Simulation summary

## single S adatom on the Ag(111) surface
RPBE results
remark: not checked against measurements
adsorption energy from the free atom (negative if bound): -3.192 eV